DFT results

Within rev-vdW-DF2//r²SCAN+rVV10, the reaction Ga(NH3)2* + 3 F* → Ga vacancy + GaF3(NH3)2(g) at a top Ga atom (originally bonded to 5 F) on amorphous GaF3 (1.39 nm² cell) (remark: not checked against measurements; one site of one small amorphous model) is found to have an energy change on desorption of the etch product of 3.20 eV.

The reaction Zr(NMe2)4* → Zr(NMe2)4(g) at the added Zr atom (originally bonded to 6 F) on β-ZrF4(100) + 1 ZrF4 unit (1.54 nm² slab cell) was studied in HSE06-D3(BJ)//r²SCAN+rVV10 (remark: not checked against measurements; a state may be metastable), where its energy change on desorption of the etch product equals 2.65 eV.

The reaction Al(NMe3)* + 3 F* → Al vacancy + AlF3(NMe3)(g) at a top Al atom (originally bonded to 6 F) on α-AlF3(01-12) at its sixfold site (1.92 nm² cell) was studied in rev-vdW-DF2//r²SCAN+rVV10 (remark: not checked against measurements; a state may be metastable), where its energy change on desorption of the etch product equals 4.39 eV.

Within rev-vdW-DF2//r²SCAN+rVV10, the reaction Pb(CH3)2* → Pb vacancy + Pb(CH3)2(g) at a top Pb atom (originally bonded to 7 F) on β-PbF2(111) surface (1.35 nm² slab cell) (remark: not checked against measurements; may include a rearrangement of the surface; the vacancy's form may be peculiar to r2SCAN+rVV10) is found to have an energy change on desorption of the etch product of 1.48 eV.

Within HSE06-D3(BJ)//r²SCAN+rVV10, the reaction La(dmpe)* + 3 Cl* → La vacancy + LaCl3(dmpe)(g) (dmpe = 1,2-bis(dimethylphosphino)ethane) at a top La atom (originally bonded to 8 Cl) on LaCl3 (10-10) (1.96 nm² slab cell) (remark: not checked against measurements) is found to have an energy change on desorption of the etch product of 5.41 eV.

Within rev-vdW-DF2//r²SCAN+rVV10, the reaction InCl3(CO)2* + 3 H* (on O) → In vacancy holding 3 H + InCl3(CO)2(g) at a top In atom (originally bonded to 5 O) on In2O3 (bixbyite), (111) surface, no adsorbates (1.78 nm² slab cell) (remark: not checked against measurements; a state may be metastable) is found to have an energy change on desorption of the etch product of 2.38 eV.

Within r²SCAN+rVV10, the reaction Hf(dmae)* + 3 F* → Hf vacancy + HfF3(dmae)(g) (dmae = 2-dimethylaminoethoxide) at a top Hf atom (originally bonded to 6 F; already out on the surface, 6.3 Å from its lattice site) on fluorinated (-111) surface of monoclinic HfO2 with 18.3 F atoms per nm² (rebuilt surface, 1.31 nm² simulation cell) (remark: not checked against measurements; the surface has many rebuilt forms, and lower ones may exist; the surface is metastable, as it has a lower form) is found to have an energy change on desorption of the etch product of 3.09 eV.

Within ωB97M-V//r²SCAN+rVV10, the reaction Mg(OH)2* → Mg vacancy + Mg(OH)2(g) at a top Mg atom (originally bonded to 5 Cl) on MgCl2 (10-14) (1.56 nm² slab cell) (remark: not checked against measurements) is found to have an energy change on desorption of the etch product of 4.90 eV.

The reaction Zr(C2H5)4* → Zr vacancy + Zr(C2H5)4(g) at a top Zr atom (originally bonded to 6 F) on glassy ZrF4 (1.39 nm² slab cell) was studied in r²SCAN+rVV10 (remark: not checked against measurements; one site of one small amorphous model), where its energy change on desorption of the etch product equals 2.40 eV.

Within HSE06-D3(BJ)//r²SCAN+rVV10, the reaction Al(acnac)2* + F* → Al vacancy + AlF(acnac)2(g) (acnac = 4-iminopent-2-en-2-olate) at a top Al atom (originally bonded to 3 F and 3 O) on surface-fluorinated α-Al2O3(0001), 10.2 F nm⁻² (rebuilt surface, 1.37 nm² simulation cell) (remark: not checked against measurements; the surface has many rebuilt forms, and lower ones may exist) is found to have an energy change on desorption of the etch product of 6.25 eV.

Within HSE06-D3(BJ)//r²SCAN+rVV10, the reaction MgCl* + F* → Mg vacancy + MgFCl(g) at a top Mg atom (originally bonded to 3 O and 3 F) on fluorinated MgO(111), with 13.1 F per nm² (1.22 nm² slab cell) (remark: not checked against measurements) is found to have an energy change on desorption of the etch product of 6.35 eV.

The reaction Zn(CH3COO)* + F* → Zn vacancy + ZnF(CH3COO)(g) at a top Zn atom (originally bonded to 5 F) on ZnF2 (110) (1.65 nm² slab cell) was studied in ωB97M-V//r²SCAN+rVV10 (remark: not checked against measurements), where its energy change on desorption of the etch product equals 4.36 eV.

Within r²SCAN+rVV10, the reaction Hf(NH3)2* + 4 F* → Hf vacancy + HfF4(NH3)2(g) at a top Hf atom (originally bonded to 6 F) on glassy HfOF2 (1.39 nm² slab cell) (remark: not checked against measurements; a state may be metastable; one site of one small amorphous model) is found to have an energy change on desorption of the etch product of 3.84 eV.

The reaction La(acnac)3* → La vacancy + La(acnac)3(g) (acnac = 4-iminopent-2-en-2-olate) at a top La atom (originally bonded to 9 F) on LaF3 (0001) (1.33 nm² slab cell) was studied in HSE06-D3(BJ)//r²SCAN+rVV10 (remark: not checked against measurements; a state may be metastable; crowded by its periodic images), where its energy change on desorption of the etch product equals 4.54 eV.

Within r²SCAN+rVV10, the reaction Ga(SCH3)3* + 3 H* (on O) → Ga vacancy holding 3 H + Ga(SCH3)3(g) at a top Ga atom (originally bonded to 3 O) on clean β-Ga2O3(010) surface (1.37 nm² slab cell) (remark: not checked against measurements; a state may be metastable; the surface is metastable, as it has a lower form) is found to have an energy change on desorption of the etch product of 4.23 eV.